First-principles data

hexagonal Hf5Si3 (#193); r²SCAN (remark: doubtful: it includes the strain energy of another functional's geometry); E_form -0.8 eV per atom; vs experiment: formation enthalpy = -559 kJ/mol (298 K)
tetragonal Sr4As2O (#139); GGA-PBEsol (remark: doubtful: it includes the strain energy of another functional's geometry); E_form -1.6 eV per atom